First-principles data

r²SCAN+rVV10 run on freestanding ZrO₂ membrane with (101) faces and 8 cation layers, derived from the polar oIII polymorph (Pca2_1), polar axis ∥ c, H₂O adsorbed on both sides (4 per side per 37 Å² cell), the positive side losing 1 H⁺ per cell to the negative side (remark: not checked against measurements; the bare film is only metastable) finished: E_ads(H₂O) per cell vs. the bare slab (negative = favourable) = -12.330 eV
r²SCAN on r²SCAN+rVV10 geometries run on a free-standing (011) film of 8 cation layers cut from polar orthorhombic (Pca21) HfO2, polar axis c, with 1 × (NH2⁻ added on the positive face and H⁺ added on the negative face) per 37 Å² cell (remark: not checked against measurements; the bare film is only metastable) finished: formation energy per pair of surface charges from the clean film and NH₃ (negative when energetically favoured) = -2.336 eV